First-principles data

Calculations on CH<sub>3</sub>C(CH<sub>3</sub>)O on the (111) surface of rhodium with optB88-vdW//rev-vdW-DF2 (remark: the same calculation in rev-vdW-DF2 missed its lab check on binding energies) yield a harmonic Gibbs free energy of adsorption at 10 Pa and 200 °C of 0.46 eV, a harmonic Gibbs free energy of adsorption at 10 Pa and 300 °C of 0.75 eV and a harmonic Gibbs free energy of adsorption at 10 Pa and 400 °C of 1.03 eV.
Calculations on the gas-phase reaction Si(NH2)(NMe2)3 → Si(NH2)(NMe2)2 + NMe2 with a collision-limit estimate on ωB97M(2)//PBE0-D3(BJ) (remark: not checked against measurements) yield an upper-bound log10 k(p→∞) at 200 °C, with k in s⁻¹ of -25.3, an upper-bound log10 k(p→∞) at 300 °C, with k in s⁻¹ of -17.2 and an upper-bound log10 k(p→∞) at 400 °C, with k in s⁻¹ of -11.6.
Calculations on the reaction SiCl3* → SiCl2* + Cl* (decomposition of an adsorbed fragment; the group's Cl moves to a surface Ge atom that is two bonds from its site, and its Si atom bonds to a surface Ge atom that is two bonds from its site) at the two atoms of one dimer (Ge-SiCl3 and Ge-Cl) on otherwise clean Si(001)-2×1, with its top layer of Ge (2.36 nm² cell) with r²SCAN+rVV10 (remark: this method missed its lab check on barriers; a state with two lone dangling bonds may have a lower, spin-polarized form) yield a reaction barrier of 1.31 eV and an activation energy for the back reaction of 1.04 eV.
Calculations on an O atom (neighbours Ga at 1.88 Å (which has 4 O), In at 2.13 Å (6 O), In at 2.15 Å (5 O); 2.44 Å from the defect) at an O vacancy holding one H (charge +1; as H on metal; the missing O was bonded to 3 In and 1 Zn; nearest metals In at 2.1 Å, In at 2.1 Å, In at 2.5 Å, Zn at 2.7 Å and Ga at 3.1 Å) in a-InGaZnO<sub>4</sub> (cooling rate 3 K/ps) with r2SCAN meta-GGA (remark: not checked against measurements; a learned potential made the glass; without the cell's charged background, about 0.2 eV higher per unit of positive charge; with the core hole its sign may differ) yield a ΔE<sub>B</sub>(O 1s, initial state) with respect to the pristine-film O average of 0.02 eV and a change in the atom's initial-state O 1s binding energy on introducing the defect of 0.48 eV.
Calculations on aniline adsorbed on α-cristobalite SiO2(101) with 4.9 OCH3 per nm² (1.63 nm² cell, gas at 10 Pa) with transition-state theory on optB88-vdW//r²SCAN+rVV10 (remark: not checked against measurements) yield a log10(equilibrium coverage) of the molecularly adsorbed species at 250 °C, as a fraction of sites and with reactions neglected of -6.5.
With HSE06 hybrid DFT, we obtain for C on Si's site next to C on Si's site in beta-Si3N4 (space group P63/m) (charge +1, spin 1/2, about Cs symmetry, nucleus: N with 3 Si at 1.73 to 1.74 Å, 2.79 Å from the atom with the most spin, mean of 2 alike) a PAW-sphere p spin population of the atom of 0.033 electrons.
With transition-state theory on ωB97M-V//r²SCAN+rVV10, we obtain for the reaction [C11H19O2]* + HfCl4 → Cl* + [C11H19O2]HfCl3* at a full inhibitor layer of 2,2,6,6-tetramethyl-3,5-heptanedione (enol) (bound by Hthd + OH* → C11H19O2* + H2O; 1.7 per nm²) on amorphous HfO<sub>2</sub> surface with an OH density of 6.7 nm⁻² (at a gas pressure of 10 Pa, in a 1.19 nm² simulation cell) (remark: not checked against measurements; an unconfirmed saddle; one patch of a glass that a learned potential made; with estimated vibrations) a log10 of the first-order rate constant for reaction of the adsorbed species, in s⁻¹, at 250 °C of 12.4 and a log₁₀ of the forward reaction rate per surface site (s⁻¹) at 250 °C, back reaction ignored of 3.8.
Calculations on the gas-phase reaction B(OEt)3 → B(OH)(OEt)2 + C2H4 with transition-state theory on CCSD(T)//PBE0-D3(BJ) (remark: not checked against measurements) yield a log10 of the high-pressure-limit rate constant in s⁻¹ at 200 °C of -16.9, a log10 of the high-pressure-limit rate constant in s⁻¹ at 300 °C of -11.4 and a log10 of the high-pressure-limit rate constant in s⁻¹ at 400 °C of -7.6.
Calculations on the In<sub>2</sub>O<sub>3</sub> cluster model In(OH)F(H<sub>2</sub>O)-OIn(OH)<sub>2</sub>(H<sub>2</sub>O) in the intermediate state of its In–O bond-breaking reaction with HF<sub>2</sub>⁻ in water (3 further explicit waters, etchant at 1 mol/L, a path on which the metal first binds the new group; at this point: with the bond whole and a new group other than water on the metal) with B3LYP-D4/C-PCM yield an In–O(leaving group) distance of 2.195 angstrom.
Calculations on a zinc–hydrogen defect pair (Zn<sub>Si</sub>–H<sub>i</sub>) in diamond cubic Si (space group Fd-3m) (charge 0, spin 1/2, about C1 symmetry, nucleus: Zn with 1 H at 1.75 Å and 3 Si at 2.33 to 2.39 Å, part of the defect, 2.39 Å from the atom with the most spin) with r²SCAN on HSE06 geometries (remark: probably depends on the cell's size) yield an atomic spin population (Voronoi partitioning) of 0.087 electrons.
With r2SCAN meta-GGA, we obtain for near-interfacial V_O in an amorphous HfO<sub>2</sub>/Al<sub>2</sub>O<sub>3</sub> bilayer, both layers amorphous (4.1 Å from interface 2 in a-HfO<sub>2</sub>, coordinated by 3 Hf) (remark: one site in one model; the glass itself may hold the carrier; the same calculation in HSE06 missed its lab check) a Fermi level above the amorphous HfO<sub>2</sub> VBM at which charge states +1 and 0 have equal formation energy of 4.07 eV.
Calculations on the Cl adatom on the (0001) surface of Ru (space group P6<sub>3</sub>/mmc) (stepped (01-19), unreconstructed, step type: A (close-packed, square microfacet), step sequence: alternating A/B, avg. terrace width: 10.5 Å, Cl line density: 1 per 8.1 Å of step, Cl site: step, bonded neighbors: 2 Ru (step edge)) with DFT (PBEsol) (remark: not checked against measurements) yield an E − E(most stable terrace site) of -0.25 eV.
Calculations on zb-Ga<sub>0.75</sub>Sc<sub>0.25</sub>N:Gd with Gd on 2.08% of cation sites (fully relaxed Ga<sub>35</sub>Sc<sub>12</sub>GdN<sub>48</sub> supercell, one special quasi-random structure) with r2SCAN meta-GGA (remark: the same calculation in HSE06 missed its lab check; 4f levels left out) yield a computed E<sub>g</sub> (counting any defect levels) of 2.7 eV.
With r2SCAN meta-GGA, we obtain for SiC (space group F-43m) (pure shear stress on the (111) plane in the [1-10] direction) a small-strain shear modulus of 166 GPa.
Calculations on adsorbed Al(N(CH<sub>3</sub>)<sub>2</sub>)2Cl on the Al–Co-terminated (110) surface of CoAl with rev-vdW-DF2 yield a ΔZPE of adsorption of 0.05 eV, a net charge of the adsorbed species by Bader analysis of -0.34 e, a ΔΦ upon adsorption (1 adsorbate per 0.91 nm²) of -0.43 eV and an ω<sub>max</sub> of the adsorbate (harmonic) of 3000 cm-1.
With scalar-relativistic LDA, we obtain for the La–Au pair (neutral atoms, isolated) (lowest electronic state found, relative to the separated-atom limit) (remark: not checked against measurements) a two-body interaction energy at 0.4 Å separation of 9256.3 eV, a two-body interaction energy at 0.45 Å separation of 6472.4 eV, a two-body interaction energy at 0.5 Å separation of 4678.1 eV, a two-body interaction energy at 0.6 Å separation of 2579.7 eV, a two-body interaction energy at 0.7 Å separation of 1477.4 eV and a two-body interaction energy at 0.8 Å separation of 888.2 eV.
Calculations on oxygen atom at a regular site near the amorphous SiO<sub>2</sub>/amorphous InGaZnO<sub>4</sub> interface, structural model 2 (2.9 Å into the amorphous SiO2 from interface 1, total charge +1, reaction: O-H → H on another O, sought towards the channel's middle) with HSE06 hybrid DFT (remark: one path at one site in one model; may include a change elsewhere in the stack; more than one step, with one saddle converged; not checked against measurements) yield a forward reaction barrier of 0.57 eV and a barrier height for the reverse reaction of 2.78 eV.
With transition-state theory on rev-vdW-DF2//r²SCAN+rVV10 (no better than guessing on published processes), we obtain for the initial uptake of dichlorobis(cyclopentadienyl)hafnium after the inhibitor (dimethylamino)trimethylsilane (100 Pa; a full layer wherever it stays) on bare Ru(0001) versus amorphous HfO2 with 6.7 OH per nm² (precursor at 10 Pa) (remark: this method missed its lab check on sticking probabilities; first steps on ideal surfaces, not a film's selectivity; one patch of a glass that a learned potential made; this approach missed its lab check on selectivity; uptake on HfO2 is rough; uptake on Ru(0001) may be too high) an orders of magnitude by which uptake on Ru(0001) is faster than on HfO<sub>2</sub> at 150 °C of 20.6 and an orders of magnitude by which uptake on Ru(0001) is faster than on HfO<sub>2</sub> at 250 °C of 16.1.
Calculations on a Ge dangling bond back-bonded to three Ge atoms near the HfO<sub>2</sub>/Ge(001) interface (0.7 Å into the Ge from interface 2, the lower (001) face of Ge against HfO2, total charge +1, reaction: Ge-H + H in a bond of the channel → bare Ge + H2) with r²SCAN + transition-state theory with a kT/h prefactor (remark: one path at one site in one model; an end point may not be fully relaxed; may include a change elsewhere in the stack; more than one step, with one saddle converged; the reactants have a lower arrangement; not checked against measurements) yield a log10 of the ZPE-corrected forward rate constant in s⁻¹ at 125 °C of 2.5 and a log10 of the ZPE-corrected forward rate constant in s⁻¹ at 400 °C of 7.0.
Calculations on the reaction BHBr* → BBr* + H* on Mo(321) with harmonic transition-state theory on optB88-vdW//rev-vdW-DF2 (remark: the same calculation in rev-vdW-DF2 missed its lab check on barriers; the barrier may be too low, as DFT didn't follow the whole path) yield a log₁₀ of the forward rate constant k<sub>f</sub> (s⁻¹) at 200 °C of 9.0, a log₁₀ of the forward rate constant k<sub>f</sub> (s⁻¹) at 300 °C of 9.6, a log₁₀ of the forward rate constant k<sub>f</sub> (s⁻¹) at 400 °C of 10.1 and a lg(k<sub>rev</sub>/s⁻¹) at 300 °C, site-normalised, unit coverages of 3.4.
With optB88-vdW//rev-vdW-DF2, we obtain for Hhfac adsorbed on Cu(111) (Hhfac: hexafluoroacetylacetone (enol)) (remark: the same calculation in rev-vdW-DF2 missed its lab check on binding energies) a harmonic Gibbs free energy of adsorption at 10 Pa and 200 °C of 0.66 eV, a harmonic Gibbs free energy of adsorption at 10 Pa and 300 °C of 0.93 eV and a harmonic Gibbs free energy of adsorption at 10 Pa and 400 °C of 1.19 eV.
With harmonic transition-state theory on optB88-vdW//rev-vdW-DF2, we obtain for the reaction between surface-bound SiF and H that leaves HF and Si adsorbed on a δ-Ni<sub>2</sub>Si(100) surface terminated by nickel (Miller indices for b < a < c) (remark: the same calculation in rev-vdW-DF2 missed its lab check on barriers) a lg(k<sub>f</sub>/s⁻¹) at 200 °C, site-normalised, unit coverages of -6.1, a lg(k<sub>f</sub>/s⁻¹) at 300 °C, site-normalised, unit coverages of -2.8 and a lg(k<sub>f</sub>/s⁻¹) at 400 °C, site-normalised, unit coverages of -0.5.
Calculations on the process e⁻ + TeH(SiH<sub>3</sub>) → TeH⁻ + SiH<sub>3</sub> (DEA, gas phase) with ωB97M-V//ωB97X-D3(BJ) (remark: not checked against measurements) yield a thermochemical threshold at 0 K of 0.66 eV.
Calculations on a substitutional fluorine impurity at the oxygen site in wurtzite ZnO with HSE06 hybrid DFT (remark: a further charge may be stable; this method missed its lab check) yield a highest stable charge state of 1 e and a lowest value of q among the stable charge states of 0.00 e.